First-principles data

crystal & symmetry & case & method & remark & result & experimental value \\
\hline
Ga4PN3 & P-43m & neutral P vacancy, 64-atom cell, from the pure elements & LDA & - & defect formation energy 1.56 eV & - \\
Cd2V2O7 & C2/m & - & PBEsol & - & ε(0) 13.7 & - \\
MgP$_2$SnS$_6$ & - & Si$_\text{P}$ in a sheet, 1 out of 6 & PBEsol & - & work function Φ 5.55 eV & - \\
SiGe & P1, No. 1 & - & r²SCAN & - & density 4.315 g cm⁻³; mean NN distance 2.390 Å; lattice parameter along the a axis 5.776 Å; b 5.890 Å; c 5.891 Å; average nearest-neighbor distance around Ge (CN = 4) 2.443 Å & - \\
PtSe2 & - & sheet & PBE & - & lattice parameter along the a axis 3.748 Å; mean NN distance 2.529 Å; thickness excluding van der Waals radii 2.616 Å; average nearest-neighbor distance around Pt (CN = 6) 2.529 Å & - \\
HfTi$_3$O$_8$ & Cm, No. 8 & N$_\text{O}$ (site 1 of 8), 1 out of 24 & r²SCAN & - & total spin moment per cell 1 μ_B; maximum spin magnetic moment on a single atom 0.564 μ_B & - \\
full-Heusler Co$_2$FeAl & - & - & PBE & - & net magnetization 1.24 μ_B/atom & saturation moment per atom = 1.23 μB (L2_1) \\
Cu$_2$GaAlO$_4$ & P-6m2, No. 187 & - & PBE & - & lattice parameter along the a axis 2.951 Å; c 23.01 Å & - \\
1T-HfS2 & P-3m1 & sheet, 3 layers & PBE0@PBE & - & ionization potential (IP) 7.19 eV & - \\
WMoO6 & Amm2 & Ta substituting for Mo, 1 in 4 & WC & doubtful: it includes the strain energy of another functional's geometry & substitution energy E$_{sub}$ -1.56 eV & - \\
PtPdSe2S2 & P21/c & (010) surface, 11.1 Å film & LDA & - & surface energy per unit area 0.92 J m-2 & - \\
C49 hafnium disilicide(001) surface & - & 5.5 Å thick layer & PBE & - & mean density of states in a window of roughly ±0.2 eV centred on E$_F$ 0.439 states/eV per atom & - \\
SnGeSb$_4$Te$_8$ & P2/m, No. 10 & - & HSE06@PBE & doubtful: the step to a band edge, which was taken from another method's bands, may not hold here & calculated minimum direct energy gap 0.448 eV & - \\
Co$_2$Ni$_2$SiGe & Pm, No. 6 & - & SevenNet-l3i5 (machine-learned potential) & - & enthalpy of formation -0.39 eV/atom & - \\
WMoSTe$_3$ & P3m1, No. 156 & neutral S$_\text{W}$, supercell size: 24 atoms & rev-vdW-DF2 & - & average outward displacement of the defect's nearest neighbors 0.103 Å; largest displacement of a host atom 0.159 Å & - \\
Cs1 I2 In1 & P$\bar{3}$m1, trigonal & - & PET-OMAD-S (machine-learned potential) & without LO-TO splitting & highest phonon wavenumber at q = 0 (without LO–TO splitting) 77 1/cm & - \\
TiFe(110) surface & Pm-3m, No. 221 & 16.5 Å thick layer & EAM (force field) & - & surface energy per unit area 1.79 J m-2 & - \\
wurtzite ZnO & P63mc & N substituting for O, 5.56% N & PBEsol+D3 & - & total spin moment per cell 0.958 μ_B; maximum spin magnetic moment on a single atom 0.353 μ_B & - \\
Cr$_2$O$_2$BrCl & - & isolated sheet & PBEsol & - & ionization potential (IP) 5.31 eV & - \\
InAlBN$_3$ & Cm, No. 8 & neutral V$_\text{B}$ (next to 3 N), supercell size: 36 atoms, reference: pure elements & PBEsol & - & defect formation energy 5.69 eV & - \\
HfZrO4 & Pmmn & (100) surface, 5.4 Å film & PBE & - & calculated minimum direct energy gap 2.696 eV & - \\
MoSeTe & P63mc & sheet, 1 layer & r²SCAN & doubtful: it includes the strain energy of another functional's geometry & enthalpy of formation -0.48 eV/atom & - \\
pyrite-type ZnSe2 & Pa-3 & (110) surface, 9.0 Å film & HSE06 & - & calculated band gap 1.81 eV & - \\
NaCl-type hafnium(IV) carbide(001) surface & - & 7.0 Å thick layer & r²SCAN & - & calculated band gap 0.00 eV & - \\